DFT results

triclinic CaB2O(OH)6·2H2O in #2, (001)-oriented surface, terminated by H over H, O (out of OH), H, H (out of OH) and O, from the bulk band edges | r2SCAN+rVV10 | ionization potential 6.54 eV
monoclinic ZnGaInO4 in #10, nitrogen–vacancy defect pair (N_{O}–V_{Ga}), alloy with ordered site occupancy | DFT (r2SCAN) (remark: the host may rearrange around N_O–v_Ga(0)) | transition level above valence band (0/-3) 1.82 eV
tetragonal Ta5Ge3 in #140, (110)-oriented surface, terminated by 2 Ge over 2 Ta | DFT (r2SCAN) | work function 4.87 eV
Sr4Hf3SnO12 in P-1, Al on Sn's site | r2SCAN with HSE06 band edges (remark: further charges may be stable) | unpaired electrons (charge 0) 1 | unpaired electrons (charge -1) 0.00
diamond-cubic Ge, carbon–antimony defect pair (C_{Ge}–Sb_{Ge}) | hybrid DFT (HSE06) | binding energy (positive if they attract) (C_Ge(0) + Sb_Ge(+1) → C_Ge–Sb_Ge(+1)) -0.02 eV
Ba0.5Sr0.5WO4 in #88, random mixed crystal | DFT (r2SCAN) | mean nearest neighbour distances (Sr–O) 2.63 Å | mean nearest neighbour distances (Ba–O) 2.74 Å
trigonal Mo3SeBr7 in #156 | r2SCAN+U+rVV10 | volume 28.1 Å³ per atom
MoO3-II in #11, oxygen vacancy (V_{O}), Wyck. 2e, frac. coords [0.6, 0.25, 0.18] | hybrid DFT (HSE06) (remark: further charges may be stable) | emission width at 300 K (hole capture at charge +1) 0.60 eV